Calculated properties

Compound, Space group, Case, Method, Remark, Result
Ir2NiSn, P4/mmm, -, r²SCAN, -, D(E) averaged from about 0.2 eV below to about 0.2 eV above E_F 0.788 states/eV per atom; Fermi velocity averaged over the Fermi surface 3.457 10⁵ m/s; polycrystalline shear modulus in the Voigt-Reuss-Hill approximation 107.5 GPa; isotropic Young's modulus in the Voigt–Reuss–Hill (VRH) scheme 281.9 GPa; stiffness matrix element C11 377.4 GPa; stiffness matrix element C12 159.5 GPa
Ca2AsI, P3m1, -, GW (G0W0@PBE), -, calculated direct band gap 2.970 eV
Sn8Si7C, R3m, under 4 GPa pressure, BEEF-vdW, -, average volume per atom 25.2 Å^3/atom
neptunium(IV) bromide, I41/amd, "biaxially strained by +2.25% in the (100) plane, cell otherwise fixed", PBEsol, -, mean nearest-neighbour distance 2.785 Å; shortest Np–neighbor distance in the first coordination shell 2.770 Å; longest Np bond length in the first coordination shell 3.047 Å
Hf4Mn, Ibam, +0.5% biaxial strain in the (001) plane, r²SCAN, -, net spin moment 0.25 μ_B/atom
ordered ScBiTe0.5Se0.5, P4mm, under biaxial strain of +1% in the (100) plane, PET-OMAD-S (machine-learned potential), -, average volume per atom 25.6 Å^3/atom
IrSbTe, P213, under biaxial strain of +1% in the (111) plane, HSE06, -, average volume per atom 22.2 Å^3/atom
ordered Sc0.25Ga0.75N, P-43m, -, HSE06, -, average volume per atom 12.1 Å^3/atom
MgSn5O6, P4mm, -, MACE-MPA-0+D3(BJ) (machine-learned potential), -, average volume per atom 17.9 Å^3/atom
B2Al4As5P, P3m1, -, LC-ωPBE, -, calculated band gap 5.93 eV
TaW3C2N2, Cm, -, PET-MAD-S 1.6 (machine-learned potential), -, polycrystalline shear modulus in the Voigt-Reuss-Hill approximation 184.5 GPa; isotropic Young's modulus in the Voigt–Reuss–Hill (VRH) scheme 458.8 GPa; ν_H 0.243; isotropic aggregate V_P 5.924 km/s; transverse acoustic velocity v_T in polycrystalline form 3.450 km/s; Debye temperature from elastic constants 520.3 K
SrMgZnSi2, P42/mmc, -, PBEsol, without LO-TO splitting, maximum zone-center phonon frequency (no LO-TO splitting) 388 cm^-1
FeGa6Ge2, P-62m, -, MACE-MPA-0 (machine-learned potential), -, min. optical phonon freq. at Γ (imag. as negative) 51.33 cm^-1
PbCd4Se5, Imm2, uniaxial [001] strain of -1.5%, r²SCAN, -, "harmonic mean of the directional hole effective masses 2.596 m0; strain energy E_s 0.392 meV atom⁻¹; uniaxial stress (+ tensile, − compressive) -0.221 GPa"
CaPtSn, P213, -, PBEsol, -, formation energy -0.76 eV per atom
Mn2IrCo2CuAl2, P-4m2, P-4m2 order with 100% unlike pairs, PBEsol, -, average volume per atom 12.1 Å^3/atom